Crystal & Case & Method & Remark & Result \\
\hline
a-SiO2 with an OH site density of 4.1 sites/nm² & reaction O-H* + HfCpCl3 → O-Hf(C5H5)Cl2* + HCl (HfCpCl3 = trichloro(cyclopentadienyl)hafnium) at a full inhibitor layer of acetic acid (bound by AcOH + OH* → C2H3O2* + H2O; 3.4 per nm²), supercell area 1.45 nm², p_gas = 10 Pa & transition-state theory on HSE06-D3(BJ)//r2SCAN+rVV10 & not checked against measurements; an unconfirmed saddle; one patch of a glass that a learned potential made; the separated products may be too high; the slab has a lower form; with estimated vibrations & log₁₀ of the net reaction rate per surface site (s⁻¹) at 150 °C, side reactions ignored -11.1; log₁₀ of the net reaction rate per surface site (s⁻¹) at 250 °C, side reactions ignored -9.4; log₁₀ of the net reaction rate per surface site (s⁻¹) at 350 °C, side reactions ignored -8.3 \\
a-HfO2 with an OH site density of 6.7 sites/nm² & reaction EtOH → OEt* + H* (by O-H scission; EtOH = ethanol), supercell area 1.19 nm², p_gas = 10 Pa & transition-state theory on HSE06-D3(BJ)//r2SCAN+rVV10 & r2SCAN+rVV10 missed its lab check on sticking probabilities; one patch of a glass that a learned potential made; the product can fall back, so it assumes a further step that takes 1 s; with estimated vibrations & log₁₀ of the net reaction rate per surface site (s⁻¹) at 150 °C, side reactions ignored -2.0; log₁₀ of the net reaction rate per surface site (s⁻¹) at 250 °C, side reactions ignored -4.0; log₁₀ of the net reaction rate per surface site (s⁻¹) at 350 °C, side reactions ignored -5.6; log₁₀ of the net reaction rate per surface site (s⁻¹) at 450 °C, side reactions ignored -6.7 \\
a-Al2O3 with an OH site density of 7.2 sites/nm² & reaction O-H* + InMe3 → O-InMe2* + CH4 (InMe3 = trimethylindium), supercell area 1.11 nm², p_gas = 10 Pa & transition-state theory on r2SCAN+rVV10 & this method missed its lab check on sticking probabilities; includes a surface proton's move; one patch of a glass that a learned potential made; the slab has a lower form; with estimated vibrations & log₁₀ of the net reaction rate per surface site (s⁻¹) at 150 °C, side reactions ignored 4.3; log₁₀ of the net reaction rate per surface site (s⁻¹) at 250 °C, side reactions ignored 4.3; log₁₀ of the net reaction rate per surface site (s⁻¹) at 350 °C, side reactions ignored 4.2; log₁₀ of the net reaction rate per surface site (s⁻¹) at 450 °C, side reactions ignored 4.2 \\
bare (0001) face of ruthenium & reaction Hf(NO3)4 → HfN4O11* + O* (in which further bonds part too), supercell area 1.01 nm², p_gas = 10 Pa & transition-state theory on rev-vdW-DF2//r2SCAN+rVV10 & this method missed its lab check on sticking probabilities; an upper limit; no saddle was found; other bonds change too & log₁₀ of the net reaction rate per surface site (s⁻¹) at 150 °C, side reactions ignored 4.1; log₁₀ of the net reaction rate per surface site (s⁻¹) at 250 °C, side reactions ignored 4.0; log₁₀ of the net reaction rate per surface site (s⁻¹) at 350 °C, side reactions ignored 4.0; log₁₀ of the net reaction rate per surface site (s⁻¹) at 450 °C, side reactions ignored 4.0 \\
bare (0001) face of cobalt & reaction Ru(EtCp)2 → C14H17Ru* + H* (by C-H scission; Ru(EtCp)2 = bis(ethylcyclopentadienyl)ruthenium) at a full inhibitor layer of butanal (bound by butanal → C4H7O* + ½ H2; 6.1 per nm²), less one molecule per cell,, supercell area 1.47 nm², p_gas = 10 Pa & transition-state theory on r2SCAN+rVV10 & not checked against measurements; assumes that the H is carried off; the reference layer relaxed to a lower form; with estimated vibrations & log₁₀ of the net reaction rate per surface site (s⁻¹) at 150 °C, side reactions ignored -11.7; log₁₀ of the net reaction rate per surface site (s⁻¹) at 250 °C, side reactions ignored -9.7; log₁₀ of the net reaction rate per surface site (s⁻¹) at 350 °C, side reactions ignored -8.3 \\
AlN(0001) with every outermost Al atom capped by NH2 or NH3 in a 3:1 ratio, after MoO2Cl2 reacts at N-H* to give N-MoO2Cl* and HCl & reaction MoO2Cl* + H2 → MoHO2* + HCl, supercell area 1.00 nm², p_gas = 10 Pa & transition-state theory on rev-vdW-DF2//r2SCAN+rVV10 & not checked against measurements; the adsorbed by-product has given its proton to another atom; the polar slab has an unscreened field; the precursor's own reaction is doubtful; the reference surface relaxed to a lower form & log₁₀ of the net reaction rate per surface site (s⁻¹) at 150 °C, side reactions ignored -16.0; log₁₀ of the net reaction rate per surface site (s⁻¹) at 250 °C, side reactions ignored -12.6; log₁₀ of the net reaction rate per surface site (s⁻¹) at 350 °C, side reactions ignored -10.3; log₁₀ of the net reaction rate per surface site (s⁻¹) at 450 °C, side reactions ignored -8.6 \\
a-TiO2 with an OH site density of 4.1 sites/nm² & reaction Ru(tmm)(CO)3 → Ru(tmm)(CO)2* + CO (Ru(tmm)(CO)3 = tricarbonyl(trimethylenemethane)ruthenium) at a full inhibitor layer of acetic acid (bound by AcOH + OH* → C2H3O2* + H2O; 4.1 per nm²), supercell area 1.46 nm², p_gas = 10 Pa & transition-state theory on r2SCAN+rVV10 & not checked against measurements; an unconfirmed saddle; one patch of a glass that a learned potential made; with estimated vibrations & log₁₀ of the net reaction rate per surface site (s⁻¹) at 150 °C, side reactions ignored -15.1; log₁₀ of the net reaction rate per surface site (s⁻¹) at 250 °C, side reactions ignored -12.4; log₁₀ of the net reaction rate per surface site (s⁻¹) at 350 °C, side reactions ignored -10.5 \\
amorphous Si3N4 with 4.3 NH2 and 4.3 NH per nm² & reaction N-H* + HfCp(NMe2)3 → N-Hf(C5H5)(NMe2)2* + HNMe2 (HfCp(NMe2)3 = (cyclopentadienyl)tris(dimethylamido)hafnium) at a full inhibitor layer of acetylacetone (enol) (bound by Hacac + NH2* → C5H7O2* + NH3; 3.4 per nm²), less one molecule per cell,, 1.16 nm² cell, gas at 10 Pa & transition-state theory on optB88-vdW//r2SCAN+rVV10 & not checked against measurements; from a constrained structure, not a true saddle; its edge-sharing tetrahedra may be unusually reactive; one patch of a glass that a learned potential made; the slab has a lower form; with estimated vibrations & log₁₀ of the net reaction rate per surface site (s⁻¹) at 150 °C, side reactions ignored -17.5; log₁₀ of the net reaction rate per surface site (s⁻¹) at 250 °C, side reactions ignored -14.9; log₁₀ of the net reaction rate per surface site (s⁻¹) at 350 °C, side reactions ignored -13.2 \\
bare TiN(100) & reaction Ru(EtCp)2 → C14H17Ru* + H* (by C-H scission, on the surface's metal atoms; Ru(EtCp)2 = bis(ethylcyclopentadienyl)ruthenium) at a full inhibitor layer of aniline (bound by aniline → C6H6N* + ½ H2; 4.5 per nm²), 1.78 nm² cell, gas at 10 Pa & transition-state theory on optB88-vdW//r2SCAN+rVV10 & not checked against measurements; from a constrained structure, not a true saddle; the final products' energy is unknown; with estimated vibrations & log₁₀ of the net reaction rate per surface site (s⁻¹) at 150 °C, side reactions ignored -26.9; log₁₀ of the net reaction rate per surface site (s⁻¹) at 250 °C, side reactions ignored -21.9; log₁₀ of the net reaction rate per surface site (s⁻¹) at 350 °C, side reactions ignored -18.5 \\
bare Si(100) slab with buckled Si–Si dimers in p(2×2) periodicity & reaction BCl3 → BCl2* + Cl*, supercell area 1.18 nm², p_gas = 10 Pa & transition-state theory on r2SCAN+rVV10 & this method missed its lab check on sticking probabilities; no saddle was found; the product can fall back, so it assumes a further step that takes 1 s & log₁₀ of the net reaction rate per surface site (s⁻¹) at 150 °C, side reactions ignored 4.4; log₁₀ of the net reaction rate per surface site (s⁻¹) at 250 °C, side reactions ignored 4.3; log₁₀ of the net reaction rate per surface site (s⁻¹) at 350 °C, side reactions ignored 4.3; log₁₀ of the net reaction rate per surface site (s⁻¹) at 450 °C, side reactions ignored 3.7 \\
bare (110) face of tungsten & reaction EtI → C2H5* + I* (EtI = iodoethane), supercell area 1.13 nm², p_gas = 10 Pa & transition-state theory on optB88-vdW//r2SCAN+rVV10 & r2SCAN+rVV10 missed its lab check on sticking probabilities; with estimated vibrations & log₁₀ of the net reaction rate per surface site (s⁻¹) at 150 °C, side reactions ignored 4.3; log₁₀ of the net reaction rate per surface site (s⁻¹) at 250 °C, side reactions ignored 4.3; log₁₀ of the net reaction rate per surface site (s⁻¹) at 350 °C, side reactions ignored 4.2; log₁₀ of the net reaction rate per surface site (s⁻¹) at 450 °C, side reactions ignored 4.2 \\
bare (111) face of copper & reaction MoO2Cl2 → MoO2Cl* + Cl* at a full inhibitor layer of ethanol (bound by EtOH → C2H5O* + ½ H2; 4.7 per nm²), less one molecule per cell,, supercell area 1.48 nm², p_gas = 10 Pa & transition-state theory on r2SCAN+rVV10 & not checked against measurements; the inhibitors move aside, over an unknown barrier; the product can fall back, so it assumes a further step that takes 1 s; with estimated vibrations & log₁₀ of the net reaction rate per surface site (s⁻¹) at 250 °C, side reactions ignored 1.0; log₁₀ of the net reaction rate per surface site (s⁻¹) at 400 °C, side reactions ignored 0.7; log₁₀ of the net reaction rate per surface site (s⁻¹) at 550 °C, side reactions ignored -1.4 \\
bare (110) face of molybdenum & reaction Mo(NMe2)4 → Mo(NMe2)3* + NMe2* (Mo(NMe2)4 = tetrakis(dimethylamido)molybdenum) at a full inhibitor layer of butanethiol (bound by BuSH → C4H9S* + ½ H2; 5.9 per nm²), supercell area 1.54 nm², p_gas = 10 Pa & transition-state theory on optB88-vdW//r2SCAN+rVV10 & not checked against measurements; a surface atom is drawn up, over an unknown barrier; from a constrained structure, not a true saddle; the final products' energy is unknown; with estimated vibrations & log₁₀ of the net reaction rate per surface site (s⁻¹) at 150 °C, side reactions ignored -86.3; log₁₀ of the net reaction rate per surface site (s⁻¹) at 250 °C, side reactions ignored -70.8; log₁₀ of the net reaction rate per surface site (s⁻¹) at 350 °C, side reactions ignored -60.3 \\
amorphous Ta2O5 with 4.7 OH per nm² & reaction O-H* + MoO2Cl2 → O-MoO2Cl* + HCl at a full inhibitor layer of bis(dimethylamino)dimethylsilane (bound by SiMe2(NMe2)2 + H* → SiC4H12N* + C2H7N; 3.1 per nm²), less one molecule per cell,, 1.27 nm² cell, gas at 10 Pa & transition-state theory on rev-vdW-DF2//r2SCAN+rVV10 & not checked against measurements; one patch of a glass that a learned potential made; the slab has a lower form; with estimated vibrations & log₁₀ of the net reaction rate per surface site (s⁻¹) at 250 °C, side reactions ignored -1.0; log₁₀ of the net reaction rate per surface site (s⁻¹) at 400 °C, side reactions ignored -1.0; log₁₀ of the net reaction rate per surface site (s⁻¹) at 550 °C, side reactions ignored -0.9 \\